Simulation summary

Crystal  Space group  Theory  Result
La6Mg5Al  Cmmm  r2SCAN  bulk modulus 36 GPa
Ti3CSe  No. 63  r2SCAN  mean Bader atomic volume of titanium 10.9 Å^3; mean Bader atomic volume of carbon 13.8 Å^3; mean Bader atomic volume of selenium 22.6 Å^3
Zn2Cu2Ba  No. 15  r2SCAN  reflectivity (450 nm) 50 %; reflectivity (550 nm) 57 %; reflectivity (633 nm) 61 %; reflectivity (650 nm) 62 %
C8H6ClN3O  No. 2  r2SCAN+rVV10  elastic constant C11 30.9 GPa; elastic constant C12 7.5 GPa; elastic constant C13 11.9 GPa; elastic constant C22 17.9 GPa; elastic constant C23 6.4 GPa; elastic constant C33 47.3 GPa
WP3O9  Cc  r2SCAN+U  conduction-band density-of-states effective mass 0.32 m₀; Nc at 300 K 4.6e+18 cm^-3; energy difference from the first conduction band to the next with the same spin 1.07 eV; energy of the opposite-spin conduction band minimum above the CBM 0.28 eV; effective mass of holes 8.3 m₀; hole density-of-states effective mass 4.6 m₀
GaIrTi2  No. 216  r2SCAN  Ir local moment -0.11 μB
C30H36B2O4  P-1  r2SCAN+rVV10  hull distance 143 meV per atom; cohesive energy of the solid 4.95 eV per atom; crystallographic density Dx 1.32 g cm⁻³
Hf4MgTe8  No. 166  r2SCAN+rVV10  distance between the nearest hafnium and tellurium atoms 2.87 Å; distance between the nearest magnesium and tellurium atoms 2.90 Å
EuMgC2O6  No. 148  r2SCAN shifted to the HSE06 gap  zero-frequency electronic refractive index 1.68; electronic contribution to the dielectric constant 2.82; refractive index at 589 nm 1.71; long-wavelength Δn 0.146; birefringence at a wavelength of 589 nm 0.151; Abbe's number 27
IrNiSc2  No. 225  r2SCAN  ⟨q_Bader⟩(Sc) 1.57 e; ⟨q_Bader⟩(Ni) -0.91 e; ⟨q_Bader⟩(Ir) -2.22 e
B19 CuNiTi2  No. 25  r2SCAN  formation energy per atom -0.22 eV per atom
TaMoGa  I4mm  r2SCAN  electric field gradient Vzz at Ta -13.4 ×10²¹ V/m²; Ta quadrupolar asymmetry parameter ηQ 0.00; absolute value of the nuclear quadrupole coupling constant of tantalum 1025 MHz; highest-frequency Ta NQR line 220 MHz; electric field gradient Vzz at Mo -9.11 ×10²¹ V/m²; Mo quadrupolar asymmetry parameter ηQ 0.00
Y8Ge3Te3Se  No. 166  r2SCAN+rVV10  atomic volume 28.1 Å³ per atom
Nb6ZnS8  No. 147  r2SCAN  ε1 at 633 nm 12; dielectric loss factor ε″ at 633 nm wavelength 11
AlGaCuSr  No. 160  r2SCAN  shear elastic modulus 34.9 GPa; Young's modulus 86.7 GPa; Poisson's ratio ν 0.24; crystallographic density Dx 4.63 g cm⁻³; bulk modulus of elasticity 54.3 GPa; AU 0.49
CuPd3Sr2Sb4  No. 115  r2SCAN  number of electrons in occupied 5p states per Sb atom 3.8; centroid of the occupied Sb 5p PDOS (EF = 0) -3.24 eV
α-quartz-type GaAsO4  No. 152  r2SCAN shifted to the HSE06 gap  refractive index for 589 nm light polarised normal to the c axis 1.69; refractive index at 589 nm for light polarized along c 1.71
Fe2SrBa2O6  No. 139  r2SCAN+U  shear elastic modulus 53.4 GPa; Young's modulus 138 GPa; Poisson's ratio ν 0.29; crystallographic density Dx 5.78 g cm⁻³; bulk modulus of elasticity 108 GPa; AU 1.1
ZnPtPdNi  No. 119  r2SCAN  Ni local moment 0.99 μB; Pd local moment 0.18 μB; Pt local moment 0.21 μB
La6P3Se2S  No. 12  r2SCAN+rVV10  centroid of the occupied Se 4p PDOS (EF = 0) -4.14 eV; number of electrons in occupied 3p states per S atom 4.6; centroid of the occupied S 3p PDOS (EF = 0) -4.32 eV
TcNaCsCl6  No. 163  r2SCAN+rVV10  electron mass m* in the basal (ab) plane 12 m₀
Sr2BaSiO  No. 123  r2SCAN+rVV10  mean Bader atomic volume of barium 27.1 Å^3; mean Bader atomic volume of strontium 20.7 Å^3; mean Bader atomic volume of silicon 51.1 Å^3; mean Bader atomic volume of oxygen 15.6 Å^3
CuICl  P-1  r2SCAN+rVV10  distance between the nearest copper and chlorine atoms 2.29 Å; distance between the nearest copper and iodine atoms 2.59 Å
Pd2ThSi2  No. 139  r2SCAN  elastic constant C11 230 GPa; elastic constant C12 95.5 GPa; elastic constant C13 127 GPa; elastic constant C33 239 GPa; elastic constant C44 84.9 GPa; elastic constant C66 63.2 GPa